Simulation summary

With r2SCAN, we obtain for KNaF2 (R-3m) a ΔH_f of -2.61 eV per atom.
Calculations on BeAg2SiS4 (I-4) (on the lattice of BeAg2GeS4) with PBEsol yield a calculated electronic band gap of 2.02 eV.